Simulation summary

formula & symmetry & case & method & remark & result \\
\hline
AlInP₂ & P-4m2 & Mo_In & hybrid DFT (HSE06) & - & most positive stable charge state 1 e; lower end of the stable charge-state range -1 e \\
sphalerite (zinc sulphide) & - & Cᵢ & DD-RSH-CAM & a lower state may be missing; a charge may not be stable; this method missed its lab check & most positive stable charge state 4 e \\